DFT results

Compound & Space group & System & Functional & Remark & Result \\
\hline
monoclinic ZrO$_2$ & - & Au substitutional on Zr (Au$_{Zr}$), M$_{tot}$ = 0 μ_B at q = +1, M$_{tot}$ = 1 μ_B at q = 0 & HISS & one charge is never the lowest (negative U); this method missed its lab check & transition level above valence band (+1/0) 2.17 eV; transition level below conduction band (+1/0) 3.97 eV \\
H-terminated (111) face of diamond, one H on every top C atom & - & ordered monolayer of the alkyne C12H5F17 (C-H* + R-C≡CH → C-CH=CHR*, R = 1H,1H,2H,2H-perfluorodecyl), Γ = 3.65 molecules nm⁻², 2/cell & rev-vdW-DF2 & not checked against measurements & reaction energy per molecule (from the uncoated surface and the gas, negative if favourable) -1.82 eV; reaction energy per area (from the uncoated surface and the gas, negative if favourable) -6.6 eV/nm² \\
reaction Cu(P(CH3)3)(acac)* → Cu(acac)* + P(CH3)3* on Al-terminated θ-CuAl2(001) precovered with 5.5 C2H5 per nm² & - & 1.83 nm² cell, acac: acetylacetonate & harmonic transition-state theory on rev-vdW-DF2 & this method missed its lab check on clean surfaces' barriers; the surface itself rearranges; an adsorbed state may be short-lived; it may split as it lands; the layer rearranges into a higher form than its reference, and a lower one may exist; a lower path, on which other bonds change too, may exist; may be too fast, as any rise to the separated fragments isn't counted & log10 of the forward rate constant in s⁻¹ (200 °C) 1.7; log10 of the forward rate constant in s⁻¹ (300 °C) 3.0; log10 of the forward rate constant in s⁻¹ (400 °C) 3.8 \\
cyclo[CH(SiI)CHCHCHCH]* dissociating to (Cp)* + SiI* on the molybdenum/silicon-terminated tetragonal MoSi$_2$(110) surface & - & - & RPBE//rev-vdW-DF2 & not checked against measurements & reaction energy (each species adsorbed separately) 0.15 eV \\
rutile GeO2 & P42/mnm & Ru on Ge's site, charge +1, spin 3/2, about D2h symmetry, nucleus: Ge with 6 O at 1.87 to 1.95 Å, 3.48 Å from the atom with the most spin, mean of 4 alike & PBEsol on HSE06 geometries & not a gapped ground state in this method; the sign means little, as η is near 1 & quadrupole coupling eQVzz/h of ⁷³Ge 17.5 MHz \\
transition state in the aqueous oxidation of the Si-Ge bond of SiH3-GeH3 (a cluster model of SiGe) by peracetic acid with HF & - & 3 further explicit waters, etchant at 1 mol/L, its parts already together, one-step oxidation; at this point: Si-O forms, Ge-O forms, Si-Ge breaks, O-O breaks and 2 H transfers & B3LYP-D4/C-PCM & - & Si-Ge distance (bond to the leaving group) 2.491 Å; magnitude of the imaginary frequency 548 cm-1; Si-O distance (forming bond) 1.859 Å; angle between the forming bond and the bond to the leaving group 75 degrees \\
hydroxylated monoclinic HfO2(-111), with 2.3 terminal OH and 2.3 bridging OH per nm² & - & C atom (bonded to O and Co; C-O 1.14 Å, C-Co 1.78 Å) of intact adsorbed Co(CO)3(NO), coverage 0.76 per nm² & r2SCAN on r2SCAN+rVV10 geometries & a bond of the surface opens; less sure, as electrons probably drifted into a level that the hole pulls down & Bader charge of C (with the core hole, counting its charge) 0.45 e; adsorbate's gain of Bader electrons with the core hole (which overstates the charge transfer) 0.20 \\
In-Ga-Zn oxide (amorphous, 2:1:3 metal atomic ratio) & - & H atom (neighbours Zn at 1.61 Å (which has 3 O), In at 1.85 Å (5 O); nearest O at 2.39 and 2.66 Å) at interstitial H (charge -1; as H on metal; nearest metals Zn at 1.6 Å, In at 1.9 Å, In at 3.1 Å, In at 3.3 Å and Zn at 3.5 Å) & LAK on r2SCAN geometries & such values missed their lab check, which had only other elements; a learned potential made the glass; usually not the lowest form at this charge & quadrupole coupling C_Q of ²H 0.091 MHz; field-gradient asymmetry η 0.11 \\